compound & symmetry & system & theory & photon energy at α = 1 × 10⁴ cm⁻¹ including spin-orbit coupling (SOC) [eV] \\
\hline
MgHgTe2 & R3m & gap: HSE06, wavelength: 589, thickness: 500 & r²SCAN with spin-orbit coupling, by independent particles and with the shift to HSE06's gap, where absorption reaches 1 per μm & 0.88 \\
Ag$_{2}$HgGeSe$_{2}$S$_{2}$ & C2, no. 5 & gap: HSE06, wavelength: 589, thickness: 500 & r²SCAN with spin-orbit coupling, by independent particles and with the shift to HSE06's gap, where absorption reaches 1 per μm & 1.17 \\